Computed values

| Crystal | Space group | System | Theory | Remark | Result |
|---|---|---|---|---|---|
| CuPdScSn | F4̄3m, #216 | (110) facet, 9.1 Å thick layer | vdW-DF-cx | - | work function 4.22 eV |
| Sb₅ScSe₃Te₆ | Cm, #8 | 2D form, 2-layer-thick film | rVV10 | doubtful | ionization energy 5.32 eV |
| Ba₂S₅SnSr₂ | Cm, #8 | - | PET-OMat-S (machine-learned potential) | - | highest zone-centre vibration of the computed cell 219.6 cm⁻¹ |
| Sr2Ag2Ga | C2/c | (100) surface, 10.0 Å film | DFT-r2SCAN | - | mean distance to the nearest neighbour 2.910 Å; distance between the film's outermost nuclei 8.319 Å; shortest distance between two atoms 2.689 Å |
| Al₂GaNiRh₂Ti₃ | Amm2, #38 | neutral Nᵢ, 27-site supercell | HSEsol | - | density of states within about 0.4 eV of the Fermi level 0.288 states/eV per atom |
| Cu₂Hf | P6/mmm, #191 | (101̄1) facet, 11.2 Å thick layer | DFT-HSE06 | - | computed band gap 0.00 eV |
| Pb₃SSn₂Te₄ | R3m, #160 | (112̄0) facet, 6.7 Å thick layer | DFT-HSE06 | - | electron affinity 3.89 eV |
| PdTa | P4/nmm, #129 | - | BEEF-vdW | - | density of states within about 0.4 eV of the Fermi level 0.642 states/eV per atom |